Task: estimate the DFT (r2SCAN) result for monoclinic LaMn3Si2 (C2/m, monoclinic).
Answer: elastic constant (C11) 133 GPa, elastic constant (C12) 45.9 GPa, elastic constant (C13) 57.0 GPa, elastic constant (C22) 145 GPa, elastic constant (C23) 48.2 GPa and elastic constant (C33) 140 GPa

Task: estimate the DFT (r2SCAN) result for monoclinic C12H14B2F8N2 (P21/c, monoclinic).
Answer: r2SCAN gap without the coupling 3.30 eV